According to HISS, rhodium replacing silicon in beta-silicon nitride in P6₃/m (net spin moment: 1 μB for charge 0, 2 μB for charge -1) (remark: such values missed their lab check) has a vertical emission energy if radiative (electron capture at charge 0) of 3.47 eV, a vertical photoionization energy (electron release from charge -1) of 5.03 eV, a vertical emission energy if radiative (hole capture at charge -1) of 1.59 eV and a vertical photoionization energy (hole release from charge 0) of 3.16 eV.
At the HISS level, an interstitial zinc atom in Si (silicon) (net spin moment: 1 μB for charge +1, 0 μB for charge 0) (remark: such values missed their lab check) shows a vertical emission energy if radiative (electron capture at charge +1) of 0.44 eV, a vertical photoionization energy (electron release from charge 0) of 0.46 eV, a vertical emission energy if radiative (hole capture at charge 0) of 0.96 eV and a vertical photoionization energy (hole release from charge +1) of 0.98 eV.
At the HISS level, an interstitial ruthenium atom in m-hafnium dioxide (net magnetization 0 μB (q = 0), 1 μB (q = -1), metastable geometry for q = -1) (remark: one charge is never the lowest (negative U); the host also self-traps holes; such values missed their lab check) shows a vertical emission energy if radiative (hole capture at charge -1) of 5.63 eV.
At the HSE06 level, Cd on Si's site in alpha-quartz SiO2 in P3221 (net spin 0 μB at charge 0 and 1 μB at charge -1) (remark: it has rearranged away from the named sites; a lower electronic state was found; such energies were too low in their lab check) shows a vertical emission energy if radiative (electron capture at charge 0) of 0.20 eV, a vertical photoionization energy (electron release from charge -1) of 7.68 eV, a vertical emission energy if radiative (hole capture at charge -1) of 0.14 eV and a vertical photoionization energy (hole release from charge 0) of 7.62 eV.
At the r2SCAN level, an interstitial hydrogen atom complexed with phosphorus replacing silicon in 4H-silicon carbide in P6₃mc (at the h site of Si, total magnetic moment 1 μ_B for q = +1 and 0 μ_B for q = 0, metastable configuration for q = +1) (remark: one charge is never the lowest (negative U); such energies were too low in their lab check) shows a vertical emission energy if radiative (electron capture at charge +1) of 1.59 eV and a vertical photoionization energy (hole release from charge +1) of 1.01 eV.
At the HSE06 level, a gallium vacancy complexed with boron replacing gallium in GaN (gallium(III) nitride) (net spin moment: 1 μB for charge -2, 0 μB for charge -3) (remark: such energies were too low in their lab check) shows a vertical emission energy if radiative (electron capture at charge -2) of 0.19 eV, a vertical photoionization energy (electron release from charge -3) of 1.54 eV, a vertical emission energy if radiative (hole capture at charge -3) of 1.67 eV and a vertical photoionization energy (hole release from charge -2) of 3.03 eV.